Computed values

| crystal | space group | system | expt. | theory | remark | calculated band-gap energy [eV] |
|---|---|---|---|---|---|---|
| tetragonal Sc<sub>5</sub>AuAl<sub>4</sub> | P4/mmm | - | - | LDA | - | 0.00 |
| Hf5TaC6 | - | (010) film, about 15 Å thick ({110} on the underlying cubic axes), with Si for the outermost C | - | HISS | - | 0.00 |
| monoclinic TiAlV<sub>2</sub>C<sub>4</sub>(010) | C2/m | 5.9 Å slab | - | HSE06 | - | 0.00 |
| cubic Co (cobalt metal) | Fm-3m | (111) facet, 8.0 Å slab | bulk Co (A1, Fm-3m): band gap = 0 eV (metallic, no gap) | HSE06 | - | 0.00 |
| trigonal Pd<sub>3</sub>AgCu<sub>2</sub>(10-10) | P-3m1 | 4.7 Å slab | - | LDA | - | 0.00 |
| orthorhombic Mg<sub>2</sub>Ag<sub>2</sub>BiSb | Imma | - | - | WC | - | 0.00 |
| monoclinic HfZrPt<sub>16</sub> | C2/m | - | - | r²SCAN | - | 0.00 |
| hexagonal HfTiPd<sub>4</sub>Al<sub>2</sub>(11-20) | P-6m2 | 10.6 Å slab | - | HSE06 | - | 0.00 |
| InGa3AsSb3 | R3m | (11-20) surface, 8.6 Å film | - | HSE06 | - | 1.32 |
| tetragonal PdRhNi<sub>2</sub>AsP | P4mm | - | - | r²SCAN | - | 0.00 |
| monoclinic Tl<sub>2</sub>ReCl<sub>2</sub>Br<sub>4</sub>(110) | C2/m | 23.0 Å slab | - | HISS | not the ground state | 3.08 |
| WRh<sub>8</sub> | - | film with its surfaces parallel to the (110) planes, approx. thickness: 11 Å, orientation: {100} (parent cubic basis), substitution: Pt for outermost Rh | - | SG4 | - | 0.00 |